First-principles data

| formula | symmetry | system | functional | Seebeck coefficient at 600 K (doping 1e+18 per cm³) [μV/K] | Seebeck coefficient at 600 K (doping 1e+19 per cm³) [μV/K] | Seebeck coefficient at 600 K (doping 1e+20 per cm³) [μV/K] |
|---|---|---|---|---|---|---|
| hexagonal zinc monosulfide (ZnS) | No. 186 | electrons | HSE06 with spin–orbit coupling | -378 | -190 | -58 |